compound, symmetry, case, functional, remark, electron effective mass [electron masses]
InAlN₂, P3m1, -, PBE, -, 0.15
MgBi2SnO6, Cm, -, PBE, -, 0.70
SiGe5N8, I-4, -, PBE, -, 0.25
InGaAl₂Sb₄, P4̄m2, -, PW91, -, 0.03
LaYSc₂O₆, P3̄m1, "+3% (101̄0) biaxial strain, out-of-plane dimension fixed", PBE, -, 1.02
InSe, -, "atomically thin sheet, +4.8% in-plane biaxial strain", PBE, -, 0.17
tetragonal PbTiO₃, P4mm, "+3% strain along the [110] axis, no transverse cell relaxation", PBE, doubtful, 1.00
Ba₃Si₂, P4₃2₁2, -, PBE+D3, doubtful, 0.96
MoSSe, P6̄m2, "-1.5% strain along the [112̄0] axis, no transverse cell relaxation", GFN1-xTB (tight binding), -, 0.82
Al3PAs2, P3m1, -, PBE, -, 0.33
CdZnS₂, P3m1, +3% (0001) biaxial strain, PBEsol, -, 0.12
Pb₄CdSeTe₄, R3m, -, PBE, -, 0.15
KLaTi₂O₆, Pmm2, -, PBEsol+U, -, 0.66
K₃TaNb₂O₉, Amm2, +3% (100) biaxial strain, PBEsol, -, 0.56
Zn2NI, P3m1, -, r2SCAN+D4, -, 0.11
HfZr3O8, P-4m2, -1.5% biaxial strain in the (001) plane, AM05, -, 0.87